PBEsol ΔSCF on r²SCAN+rVV10 geometries run on adsorbate-free Cu(111), N atom (in C6H14N; bonded to 2 C, and to 2 Cu of the surface) of the adsorbed product of the step SiH3(NiPr2) → SiH3* + NiPr2*, adsorbed at a surface density of 1.14 × 10¹⁴ per cm² (remark: its lab check passed, but had no case like this; the product may have lower forms) finished: N 1s binding energy (referenced to the Fermi level, calibrated to one measured line) = 397.54 eV
RPBE on r²SCAN geometries run on tantalum nitride (Ta₂N) (P3̄1m, no. 162), bismuth diffusion by exchange with a vacancy, occupying the Ta lattice site, associated with a missing Ta atom (remark: not checked against measurements; activation energies built on it missed their lab check) finished: in-plane migration barrier, (001) plane = 4.19 eV, upper limit on the migration energy for diffusion in all three dimensions = 4.88 eV, energy of the highest solute–vacancy exchange transition state above the lowest-energy solute–vacancy pair = 4.07 eV
transition-state theory with Eckart tunneling on PBE0-D3(BJ)//ωB97X-D3(BJ) run on O-atom transfer RhH(CO)₃(g) + N₂O(g) → RhH(O)(CO)₃(g) + N₂(g) (remark: the same calculation in ωB97M-V missed its lab check on rates; part of the path wasn't followed, so the barrier may be higher; a far lower saddle may exist) finished: log10 of the high-pressure-limit rate constant (cm³ molecule⁻¹ s⁻¹) at 100 °C = -42.5, log10 of the high-pressure-limit rate constant (cm³ molecule⁻¹ s⁻¹) at 200 °C = -36.1, log10 of the high-pressure-limit rate constant (cm³ molecule⁻¹ s⁻¹) at 300 °C = -32.0, log10 of the high-pressure-limit rate constant (cm³ molecule⁻¹ s⁻¹) at 400 °C = -29.0
RPBE + transition-state theory with a kT/h prefactor run on Si₂Ge≡Si• defect at the SiO₂/Si₀.₅Ge₀.₅(001) interface, Si₀.₅Ge₀.₅ pseudomorphic to Si, 0.8 Å into the Si0.5Ge0.5 from interface 2, total charge 0, reaction: Si-H + HF → Si-F + H2 (remark: one path at one site in one model; the reactants have a lower arrangement; not checked against measurements) finished: log10(kf/s⁻¹) with zero-point energy correction at 125 °C = -1.6, log10(kf/s⁻¹) with zero-point energy correction at 400 °C = 4.5